First-principles data

* ordered W<sub>0.5</sub>Mo<sub>0.5</sub>Te<sub>0.5</sub>Se<sub>1.5</sub>, free-standing 2D crystal: LAK (remark: doubtful) electron affinity 3.35 eV
* 3R-WS<sub>2</sub> [R3m, No. 160], free-standing 2D crystal, thickness of 3 layers: PBEsol (remark: doubtful) electron affinity 4.09 eV
* Mn<sub>2</sub>BaP<sub>2</sub> [I4/mmm, No. 139], (101) surface, t<sub>film</sub> = 7.2 Å: PBE density of states within about 0.2 eV of the Fermi level 0.754 states/eV per atom, spin polarisation near the Fermi level -49.03 %, largest spin moment on one atom 3.232 μB
* 4H-SnSe<sub>2</sub> [P6<sub>3</sub>mc, No. 186], In<sub>Sn</sub> defect, -3% (0001) epitaxial strain, dopant fraction 1/8: LDA (remark: doubtful) net spin moment of the cell 0.245 μB, largest spin moment on one atom 0.018 μB
* Co<sub>3</sub>Fe [C2/c, No. 15], (001) surface, t<sub>film</sub> = 6.1 Å: PBEsol density of states within about 0.2 eV of the Fermi level 0.993 states/eV per atom, spin polarisation near the Fermi level -51.82 %, largest spin moment on one atom 2.704 μB
* CuCsO [Cmcm, No. 63], (100) surface, t<sub>film</sub> = 11.8 Å: rev-vdW-DF2 ionization energy 2.46 eV
* FeZnTe<sub>2</sub> [P-3m1, No. 164], (11-20) surface, t<sub>film</sub> = 6.3 Å: PET-OMat-S (machine-learned potential) surface energy 0.38 J/m2
* zinc-blende Si<sub>0.5</sub>Sn<sub>0.5</sub>, As<sub>Sn</sub> defect, on 1 of 16 sublattice sites: r2SCAN calculated widest gap near the Fermi level 0.258 eV, calculated gap between filled and empty levels 0.000 eV
* rhombohedral Sb, (10-11) surface, t<sub>film</sub> = 18.0 Å: PBE density of states within about 0.2 eV of the Fermi level 0.180 states/eV per atom
* ordered Cd<sub>0.5</sub>Hg<sub>0.5</sub>S<sub>0.5</sub>Te<sub>0.5</sub> [P3m1, No. 156], (11-20) surface, t<sub>film</sub> = 8.7 Å: HSE06 calculated band gap 1.83 eV
* GaInSe<sub>3</sub> [R3m, No. 160], free-standing 2D crystal, thickness of 2 layers: PBE+D4 calculated band gap 0.00 eV
* beta-Si<sub>3</sub>N<sub>4</sub>, (0001) surface, t<sub>film</sub> = 5.8 Å: LDA electron affinity 4.13 eV; vs expt.: Si3N4 (amorphous): electron affinity 2.1 eV